{"compound": "rutile (TiO2)", "system": "molybdenum replacing titanium (Mo_Ti), charge +2, atom: Ti with 6 O at 1.87 to 2.12 Å, 3.6 Å from the defect", "method": "HSE06 ΔSCF on r2SCAN geometries", "remark": "such values missed their lab check, which had only other elements", "core-level Ti 2p binding-energy shift (relative to the perfect crystal) [eV]": -0.09}
{"compound": "orthorhombic Hf0.5Zr0.5O2 between TiN(111) electrodes with 5.6 more O per nm²", "system": "Ti atom (bonded to 2 N at 2.07 to 2.08 Å, 3 O at 2.11 to 2.58 Å and 1 Cl at 2.35 Å; bonded to the added Cl; in the electrode's outer plane that the polarization points towards) at Cl on N's site (0.9 Å into the electrode from the electrode's outer plane that the polarization points towards) in a stack", "method": "r2SCAN ΔSCF", "remark": "atoms' shifts narrowly missed their lab check; one small model of the interface; the oxide has a head-to-head domain wall", "core-level Ti 2p binding-energy shift (relative to the same atom without the defect) [eV]": -0.59}